First-principles data

When the initial uptake of RuO4 with no inhibitor on Cu2O(100) with 5.6 bridging OH per nm² (a model of copper's native oxide) versus amorphous SiO2 with 4.1 OH per nm² (precursor at 10 Pa) is calculated with transition-state theory on r²SCAN+rVV10 (no better than guessing on published processes) (remark: this method missed its lab check on sticking probabilities; first steps on ideal surfaces, not a film's selectivity; one patch of a glass that a learned potential made; the limits are for a further step that takes 1 s or no time; the slab has a lower form; this approach missed its lab check on selectivity; uptake on oxidised Cu may be too high), the lower limit of log10 of the uptake rate on oxidized Cu over that on SiO<sub>2</sub> at 150 °C is 11.3, the lower limit of log10 of the uptake rate on oxidized Cu over that on SiO<sub>2</sub> at 250 °C is 10.0, the lower limit of log10 of the uptake rate on oxidized Cu over that on SiO<sub>2</sub> at 350 °C is 9.1, the upper limit of the common logarithm of the ratio of the uptake rate on oxidized copper to that on SiO<sub>2</sub> at 150 °C is 23.4, the upper limit of the common logarithm of the ratio of the uptake rate on oxidized copper to that on SiO<sub>2</sub> at 250 °C is 22.0 and the upper limit of the common logarithm of the ratio of the uptake rate on oxidized copper to that on SiO<sub>2</sub> at 350 °C is 21.1.